Calculated properties

formula  symmetry  functional  remark  top zone-centre optical mode [cm-1]
Ti4IrCu  P4/mmm  PBEsol  without LO-TO splitting  336
intermetallic Ru2CuAl3  Cmmm, No. 65  PET-OMat-S (machine-learned potential)  without LO-TO splitting  381
NiGeF6  R-3  PBEsol  without LO-TO splitting  619
Ga2NAs  P3m1  PBEsol  without LO-TO splitting  605